Calculated properties

Calculations on amorphous Zr53Cu35Ti12 with r2SCAN (remark: a learned potential made the glass; the density missed its lab check) yield a mean coordination by solid-angle shells of 12.160 and a mean bond length by solid-angle shells of 2.961 Å.
With r2SCAN, we obtain for Ir2Na2S6Sn (C2/m, monoclinic) a zz component of the Ir electric-field-gradient tensor in its principal axis system of 6.66 ×10²¹ V/m², an electric field gradient asymmetry η at the iridium nucleus of 0.33, an Ir quadrupolar coupling constant C_Q (absolute value) of 131 MHz and a maximum iridium nuclear quadrupole resonance (NQR) frequency of 66.9 MHz.
With r2SCAN+rVV10, we obtain for AuCuSe4Sn2 (Fmm2, orthorhombic) an Au quadrupolar coupling constant C_Q (absolute value) of 577 MHz and a maximum gold nuclear quadrupole resonance (NQR) frequency of 290 MHz.
With r2SCAN + SOC, we obtain for CuNi9Zn2 (P4/mmm, tetragonal) a magnetic anisotropy constant K of 0.38 MJ/m³, a magnetocrystalline energy of 0.035 meV per magnetic atom, a magnetocrystalline anisotropy field μ₀H_A of 2.4 T, a hardness parameter κ of 1.72 and a theoretical limit of the magnetic energy product (BH)_max of 33 kJ/m³.
With r2SCAN, we obtain for AuMnSe2 (R-3m, rhombohedral) a zz component of the Au electric-field-gradient tensor in its principal axis system of -40.9 ×10²¹ V/m² and an electric field gradient asymmetry η at the gold nucleus of 0.00.
Calculations on GaN covered by amorphous Ti0.7Si0.3O1.22N0.52 with r2SCAN (remark: a learned potential made the glass) yield a gate dielectric density of 3.204 g/cc and an ε_∞ of the gate dielectric of 4.787.
With r2SCAN, we obtain for AuIrSe2 (R-3m, rhombohedral) a zz component of the Au electric-field-gradient tensor in its principal axis system of -42.6 ×10²¹ V/m², an electric field gradient asymmetry η at the gold nucleus of 0.00, an Au quadrupolar coupling constant C_Q (absolute value) of 563 MHz, a maximum gold nuclear quadrupole resonance (NQR) frequency of 282 MHz, a zz component of the Ir electric-field-gradient tensor in its principal axis system of 14.0 ×10²¹ V/m² and an electric field gradient asymmetry η at the iridium nucleus of 0.00.
With r2SCAN + SOC, we obtain for FeMnRuSi (F-43m, cubic) a magnetic anisotropy constant K of 0.89 MJ/m³ and a magnetocrystalline energy of 0.13 meV per magnetic atom.
Calculations on Au-197 Moessbauer spectrometry of Au2SnY2 (P4/mbm, tetragonal) with r2SCAN yield a QS(Au) of -1.43 mm/s, a zz component of the Au electric-field-gradient tensor in its principal axis system of -13.0 ×10²¹ V/m² and an electric field gradient asymmetry η at the gold nucleus of 0.45.
Calculations on SrIr2Si2 (I4/mmm) with r2SCAN yield an energy above hull (E_hull) of 9 meV atom⁻¹.
With r2SCAN, we obtain for ZrTi2Se4 (C2/m) a Curie temperature (Tc) of 177 K.
With r2SCAN, we obtain for the 197Au Mössbauer spectrum of NaAuSe2 (P21/c) a QS(Au) of 2.21 mm/s, a zz component of the Au electric-field-gradient tensor in its principal axis system of 20.6 ×10²¹ V/m² and an electric field gradient asymmetry η at the gold nucleus of 0.22.
Calculations on Al replacing Ge (AlGe) in scheelite-type hafnium germanate (at the chemical potential limit most favorable to the defect) with r2SCAN with HSE06 band edges yield a ΔE_f(q = +3) with the Fermi energy at the VBM of 1.09 eV, a ΔE_f(q = 0) with the Fermi energy at the VBM of 1.87 eV and a ΔE_f(q = -1) with the Fermi energy at the VBM of 3.02 eV.
With r2SCAN, we obtain for CuHfNTi2 (P4/mmm, tetragonal) an elastic anisotropy (universal index) of 0.27.
With r2SCAN, we obtain for Au4Ba8Mg (C2/m, monoclinic) a maximum ρλ over the transport axes of 57.3 ×10⁻¹⁶ Ω m² and a current spin polarisation P of -5 %.
Calculations on Au-197 Moessbauer spectrometry of Au2Sr3Zn3 (Cmcm, orthorhombic) with r2SCAN yield a QS(Au) of 2.52 mm/s, a zz component of the Au electric-field-gradient tensor in its principal axis system of 23.7 ×10²¹ V/m² and an electric field gradient asymmetry η at the gold nucleus of 0.10.
Calculations on BiOF(001) with a CoSn2(110) overlayer with r2SCAN+rVV10 with HSE06 band edges (remark: this method failed a lab check: a barrier's change between two metals on one substrate) yield a φ_Bn of 0.43 eV.
With r2SCAN, we obtain for Ba2O6ReTb (Fm-3m, cubic) (remark: With all its spins parallel, the crystal lies 12 meV per spin above this order in r2SCAN, which is far more than in the model. So its spins don't follow the model, and none of these values can be relied on) a θ_CW without 4f moments of 49 K.
With r2SCAN + SOC, we obtain for As2CrRh (Pmn21, orthorhombic) an orbital moment of Cr for c-axis magnetisation of 0.004 Bohr magnetons and an orbital magnetic moment of chromium with spins along the b axis of -0.006 Bohr magnetons.
With r2SCAN, we obtain for amorphous Al0.7Ge0.3O1.65 on Ge (remark: a learned potential made the glass; this method failed its lab check) a gate dielectric density of 3.229 g/cc and an ε_∞ of the gate dielectric of 2.636.
Calculations on Al2Au2CaZn (P-3m1, trigonal) with r2SCAN yield an Au quadrupolar coupling constant C_Q (absolute value) of 157 MHz and a maximum gold nuclear quadrupole resonance (NQR) frequency of 78.7 MHz.
With GW (G₀W₀@r2SCAN), we obtain for Cu2S4TaTl (Ama2, orthorhombic) a calculated VBM–CBM gap of 2.97 eV.
With r2SCAN, we obtain for the 193Ir Mössbauer spectrum of Nb2Ir2InSb (I-42d) a QS(Ir) of 1.11 mm/s, a zz component of the Ir electric-field-gradient tensor in its principal axis system of 6.49 ×10²¹ V/m² and an electric field gradient asymmetry η at the iridium nucleus of 0.84.
Calculations on CoRh3V2 (Cmmm, orthorhombic) with r2SCAN + SOC yield a magnetic anisotropy constant K of 0.22 MJ/m³ and a magnetocrystalline energy of 0.035 meV per magnetic atom.